[PBE+D3(BJ)] Mo3TiS5Se3 (P3m1): crystallographic density D_x = 5.533 g/cm3, ⟨d_NN⟩ = 2.447 Å, lattice constant a = 3.232 Å, c-axis lattice parameter = 24.32 Å, average distance from the Ti site to its 6 nearest neighbors = 2.408 Å